Task: estimate the PBEsol on HSE06 geometries result for O_i in β-Si3N4 (charge -1, spin 1/2, about Cs symmetry, nucleus: Si with 4 N at 1.72 to 1.74 Å, 2.82 Å from the atom with the most spin, mean of 2 alike) (remark: this charge is never the stable one; the isotropic part lacks core polarization).
Answer: isotropic HFCC of ²⁹Si 2.45 MHz and anisotropic HF interaction constant b for ²⁹Si (defined by A∥ = a + 2b) -0.89 MHz

Q: What does a mean-field microkinetic model on rev-vdW-DF2 (worse than guessing on published processes) give for Co2(CO)8/SiH4/H2 thermal ALD of CoSi2 (dosed in that order) on Si-terminated CoSi2(111) (doses: 10 Pa for 2 s then 100 Pa for 10 s then 100 Pa for 10 s, with 5 s purges) (remark: this model missed its lab check; growth from the precursor alone may be false; the model has no sink for the precursor's carbon, so any that stays limits growth; no growth of CoSi2, with solid SiO2 favoured; that may be false, as this functional puts deposition too far uphill)?
A: The net growth per cycle (GPC) of Co at 200 °C is 0.00 atoms/nm² and the net growth per cycle (GPC) of Si at 200 °C is 0.00 atoms/nm².

Task: estimate the PBE0-D3(BJ)//ωB97X-D3(BJ) result for the gas-phase dissociative electron attachment e⁻ + SiCl3(NMe2) → SiCl3⁻ + NMe2 (remark: not checked against measurements).
Answer: minimum energy thermochemically required for the reaction at 0 K 1.15 eV

Task: estimate the r2SCAN ΔSCF result for an O atom (neighbours Ga at 1.85 Å (which has 4 O), Zn at 1.89 Å (4 O), Zn at 1.94 Å (4 O)) in non-crystalline In–Ga–Zn oxide with [In]:[Ga]:[Zn] = 1:3:6 (pristine, quenched model 3) (remark: not checked against measurements; a learned potential made the glass).
Answer: O 1s BE shift vs. mean O BE of the defect-free film -0.19 eV